When Ca6NiAg2 (P21/c) is calculated with r2SCAN, the ωp is 2.27 eV, the root-mean-square Fermi velocity is 3.41 ×10⁵ m/s, the product of electrical resistivity ρ and carrier mean free path λ is 35.3 ×10⁻¹⁶ Ω m², the lowest Drude plasma frequency is 1.95 eV, the maximum plasma energy ħω_p is 2.45 eV and the product of resistivity and electron mean free path along the most favourable axis is 31.4 ×10⁻¹⁶ Ω m².
We ran r2SCAN on orthorhombic YIrC2 (Amm2) and found that its ωp is 2.90 eV, its root-mean-square Fermi velocity is 4.27 ×10⁵ m/s, its product of electrical resistivity ρ and carrier mean free path λ is 26.9 ×10⁻¹⁶ Ω m², its lowest Drude plasma frequency is 2.30 eV, its maximum plasma energy ħω_p is 3.58 eV and its product of resistivity and electron mean free path along the most favourable axis is 18.0 ×10⁻¹⁶ Ω m².
When Y2Zr3Ni2 (C2/m) is calculated with r2SCAN, the bulk modulus B0 is 77 GPa.
When La2Cu4GaSn3 (P-4m2) is calculated with r2SCAN, the shortest Cu–Sn bond length is 2.57 angstrom, the shortest Cu–Ga bond length is 2.58 angstrom and the shortest La–Sn bond length is 3.36 angstrom.
When hexagonal Sc4GaC2Bi (P-6m2) is calculated with r2SCAN, the lightness (L*) is 75, the a* value is -1, the b* coordinate in CIELAB colour space is 8 and the CIE 1976 a,b chroma is 8.
When monoclinic ReGe2 (C2/m) is calculated with r2SCAN, the Fermi-level density of states g(EF) in the presence of SOC is 0.31 per eV per atom.
We ran r2SCAN on tetragonal Pd2PtSb (P4/mmm) and found that its electronic density of states at the Fermi level N(EF) is 0.79 per eV per atom.
We ran r2SCAN+rVV10 on Li2HgGa2Cl6 (P-1) and found that its conduction-band density-of-states effective mass is 2.0 m₀, its effective density of states at the conduction band edge at 300 K is 7.1e+19 cm^-3, its E_CB2 − E_CB1 is 0.86 eV, its effective mass of holes is 2.9 m₀, its effective hole mass for density of states calculations is 3.1 m₀ and its effective density of states in the valence band at 300 K is 1.4e+20 cm^-3.
When tetragonal ordered Sr0.75Ca0.25S (P4/mmm) is calculated with HSE06, the calculated minimum vertical gap between the valence and conduction bands is 3.41 eV and the calculated band-gap energy (incl. SOC) is 3.37 eV.
We ran r2SCAN on tetragonal Ca4MgAg (P4/mmm) and found that its spectral width of the hyperbolic regime is 0.00 eV and its mean imaginary dielectric constant ε₂ due to interband transitions at wavelengths of 800 to 2500 nm is 20.
We ran r2SCAN on rhombohedral Ba2Mg6AgGa (R-3m) and found that its ρ × λ (worst axis) is 47.8 ×10⁻¹⁶ Ω m².
When NbMnNi4 (C2/m) is calculated with r2SCAN, the elastic tensor component C46 is -5.7 GPa.